First-principles data

ordered Sn0.5Si0.25Ge0.25O2 (Imm2, orthorhombic)
functional: MACE-MPA-0 (machine-learned potential)
remark: doubtful: the cell and its end members may not have kept one structure
energy of mixing from SnGeO4 and SnSiO4 in the I41md structure: 1.763 meV/atom

ordered Sn0.5Si0.375Ge0.125O2 (Pmm2, orthorhombic)
functional: MACE-MPA-0+D3(BJ) (machine-learned potential)
remark: doubtful: the cell and its end members may not have kept one structure
energy of mixing from SnGeO4 and SnSiO4 in the I41md structure: 3.330 meV/atom